{"compound": "Cl at the Σ3 (112)[1-10] symmetric tilt grain boundary in fcc Ir", "system": "one solute atom per 0.72 nm²", "method": "RPBE", "remark": "the same calculation in r2SCAN missed its lab check", "segregation energy from a substitutional site in bulk Ir (negative if bound) (most stable site) [eV]": -1.57}
{"compound": "Al segregant at the N-terminated Ir(111)/TiN(111) coincidence interface", "system": "most stable interstitial site, one solute atom per 1.02 nm², matched at 16:13 surface cells, rotated by 13.9°, TiN strained by 0.8% and 0.8%", "method": "r2SCAN", "remark": "not checked against measurements; an idealized interface, with no sites tried inside the TiN", "segregation energy from a substitutional site in bulk Ir (negative if bound) [eV]": -0.64}